Simulation summary

1. SrAsH (space group R3m): r2SCAN+rVV10 strong-absorption onset (α = 10 μm⁻¹) 2.142 eV, reflectance R at λ = 589 nm 29.27 %, n(589 nm) 3.303, k at 589 nm 0.403, n(193 nm) 1.958, k at 193 nm 1.925
2. ZnTl2F4 (space group I4/mmm), -2% biaxial strain in the (001) plane: PBEsol strong-absorption onset (α = 10 μm⁻¹) 3.637 eV, reflectance R at λ = 589 nm 12.69 %, n(589 nm) 2.107, k at 589 nm 0.000, n(193 nm) 2.022, k at 193 nm 1.076
3. K2MgSiTeSe3 (space group Cm): AK13 strong-absorption onset (α = 10 μm⁻¹) 4.010 eV, reflectance R at λ = 589 nm 13.51 %, n(589 nm) 2.162, k at 589 nm 0.000, n(193 nm) 2.250, k at 193 nm 1.522
4. SrTiO3 (space group Imma): PBEsol strong-absorption onset (α = 10 μm⁻¹) 2.596 eV, n(589 nm) 2.911, k at 589 nm 0.029, n(193 nm) 1.924; vs observed: SrTiO3 (phase not stated): refractive index = 2.38 (4.2 to 300 K)
5. PbFCl-type LaSF: HSE06 strong-absorption onset (α = 10 μm⁻¹) 4.347 eV, reflectance R at λ = 589 nm 18.01 %, n(589 nm) 2.475, k at 589 nm 0.000, n(193 nm) 2.712, k at 193 nm 1.069; vs observed: refractive index = 2.06 (tetragonal, PbFCl type, least principal value, immersion)
6. B4BiAsSb2 (space group Amm2), -0.8% biaxial strain in the (001) plane: B3PW91 strong-absorption onset (α = 10 μm⁻¹) 3.670 eV, reflectance R at λ = 589 nm 28.66 %, n(589 nm) 3.305, k at 589 nm 0.014, n(193 nm) 3.033, k at 193 nm 3.575
7. Mg2PN3 (space group Cmc21): HSE06 strong-absorption onset (α = 10 μm⁻¹) 6.443 eV, reflectance R at λ = 589 nm 10.22 %, n(589 nm) 1.940, k at 589 nm 0.000, n(193 nm) 2.507, k at 193 nm 0.143
8. Sn3HgPb2S6 (space group C2/m): PBEsol strong-absorption onset (α = 10 μm⁻¹) 0.884 eV, reflectance R at λ = 589 nm 50.97 %, n(589 nm) 4.720, k at 589 nm 2.406, n(193 nm) 1.042, k at 193 nm 1.656
9. Ca2KCsSb2 (space group P4mm), on the lattice of CsKCa2Bi2: r2SCAN strong-absorption onset (α = 10 μm⁻¹) 2.330 eV, reflectance R at λ = 589 nm 28.02 %, n(589 nm) 3.240, k at 589 nm 0.167, n(193 nm) 0.907, k at 193 nm 1.175
10. SbN9 (space group R-3), at 0.5 GPa: GW (G₀W₀@HSE06) strong-absorption onset (α = 10 μm⁻¹) 5.868 eV, reflectance R at λ = 589 nm 11.47 %, n(589 nm) 2.024, k at 589 nm 0.000, n(193 nm) 3.555, k at 193 nm 0.774
11. LiSbO2 (space group P4/nmm): LDA strong-absorption onset (α = 10 μm⁻¹) 1.244 eV, reflectance R at λ = 589 nm 21.68 %, n(589 nm) 2.601, k at 589 nm 0.563, n(193 nm) 1.504, k at 193 nm 1.370
12. 4H-ZnS (space group P63mc), +1% biaxial strain in the (11-20) plane, other dimensions held: PBEsol strong-absorption onset (α = 10 μm⁻¹) 3.552 eV, reflectance R at λ = 589 nm 22.92 %, n(589 nm) 2.835, k at 589 nm 0.070, n(193 nm) 2.228, k at 193 nm 2.084; vs observed: unstrained ZnS (phase not stated): refractive index = 2.356 (298 K)
13. SrSbAsO6 (space group P312), +4.5% shear strain between [1-100] and [0001]: HSE06 strong-absorption onset (α = 10 μm⁻¹) 5.901 eV, reflectance R at λ = 589 nm 7.961 %, n(589 nm) 1.786, k at 589 nm 0.000, n(193 nm) 2.150, k at 193 nm 0.305
14. BeCu2GeS4 (space group I-4): PBEsol strong-absorption onset (α = 10 μm⁻¹) 1.656 eV, reflectance R at λ = 589 nm 29.32 %, n(589 nm) 2.845, k at 589 nm 1.147, n(193 nm) 2.464, k at 193 nm 1.711
15. SrO (space group P63/mmc), +2% biaxial strain in the (11-20) plane, other dimensions held: DD-r2SCANH strong-absorption onset (α = 10 μm⁻¹) 5.851 eV, reflectance R at λ = 589 nm 8.371 %, n(589 nm) 1.814, k at 589 nm 0.000, n(193 nm) 2.207, k at 193 nm 0.305; vs observed: unstrained SrO (Fm-3m): refractive index = 1.871 (at 589 nm)
16. HfK2HF5 (space group Amm2), at 4 GPa: HSE06 strong-absorption onset (α = 10 μm⁻¹) 7.004 eV, reflectance R at λ = 589 nm 4.809 %, n(589 nm) 1.562, k at 589 nm 0.000, n(193 nm) 1.789, k at 193 nm 0.000
17. Sn2PbSrO6 (space group I-42m), +1.5% biaxial strain in the (100) plane: r2SCAN strong-absorption onset (α = 10 μm⁻¹) 3.971 eV, reflectance R at λ = 589 nm 15.21 %, n(589 nm) 2.278, k at 589 nm 0.000, n(193 nm) 2.114, k at 193 nm 0.983
18. Al4Si3GeO14 (space group R-3m), on the lattice of Sc4Si3GeO14: PBEsol strong-absorption onset (α = 10 μm⁻¹) 3.926 eV, reflectance R at λ = 589 nm 12.31 %, n(589 nm) 2.081, k at 589 nm 0.000, n(193 nm) 2.183, k at 193 nm 0.486
19. HfCa2GeO6 (space group I4/m): MS2 strong-absorption onset (α = 10 μm⁻¹) 5.808 eV, reflectance R at λ = 589 nm 12.00 %, n(589 nm) 2.060, k at 589 nm 0.000, n(193 nm) 2.886, k at 193 nm 1.155
20. cinnabar CdTe: SCAN+rVV10 strong-absorption onset (α = 10 μm⁻¹) 2.304 eV, reflectance R at λ = 589 nm 36.06 %, n(589 nm) 3.986, k at 589 nm 0.272, n(193 nm) 1.147, k at 193 nm 2.067; vs observed: CdTe (F-43m): refractive index = 2.74 (single crystal, average index)
21. ZnHg2S3 (space group Cc): r2SCAN0 strong-absorption onset (α = 10 μm⁻¹) 2.474 eV, reflectance R at λ = 589 nm 22.56 %, n(589 nm) 2.808, k at 589 nm 0.057, n(193 nm) 2.304, k at 193 nm 1.036
22. Bi2O2Se (space group I4/mmm): DD-r2SCANH strong-absorption onset (α = 10 μm⁻¹) 2.324 eV, reflectance R at λ = 589 nm 37.18 %, n(589 nm) 4.124, k at 589 nm 0.031, n(193 nm) 1.572, k at 193 nm 2.649
23. KSbN2 (space group Fd-3m): r2SCAN0 strong-absorption onset (α = 10 μm⁻¹) 3.798 eV, reflectance R at λ = 589 nm 11.25 %, n(589 nm) 2.010, k at 589 nm 0.000, n(193 nm) 1.914, k at 193 nm 0.403
24. K2PdH3Cl (space group Amm2): HSE06 strong-absorption onset (α = 10 μm⁻¹) 3.750 eV, reflectance R at λ = 589 nm 7.940 %, n(589 nm) 1.785, k at 589 nm 0.000, k at 193 nm 0.754